We ran optB86b-vdW on Ca2ZnNSb (space group P4/mmm) and found that its ΔH_f is -0.86 eV per atom.

When ZnCuTeF (space group P4/nmm) is calculated with SCAN+rVV10, the ΔH_f is -0.81 eV per atom.

We ran LDA on W2BaO6 (space group No. 12) (remark: doubtful: it includes the strain energy of another functional's geometry) and found that its ΔH_f is -2.70 eV per atom.

We ran HSE06 on Mo3Ta2Ti (space group No. 123) and found that its ΔH_f is -0.11 eV per atom.

When TlCsGeCl5Br (space group No. 44) is calculated with LDA, the ΔH_f is -1.34 eV per atom.

We ran HSE06 on PtPdCa2Ge6 (space group No. 38) and found that its ΔH_f is -0.56 eV per atom.

When AlLiRb2F6 (space group No. 225) is calculated with r2SCAN, the ΔH_f is -3.48 eV per atom.

We ran r2SCAN on Ga3Pd2Ca (space group No. 191) and found that its ΔH_f is -0.68 eV per atom.

When RuRhZnSn (space group F-43m) is calculated with PBEsol, the ΔH_f is -0.31 eV per atom.

We ran HSE06 on ZnMg2Pd9 (space group No. 164) and found that its ΔH_f is -0.53 eV per atom.

When SrSnCl6 (space group Fm-3m) is calculated with PBEsol, the ΔH_f is -1.48 eV per atom.

We ran optB86b-vdW on InAlGa2P2Bi2 (space group No. 38) (remark: doubtful: it includes the strain energy of another functional's geometry) and found that its ΔH_f is -0.06 eV per atom.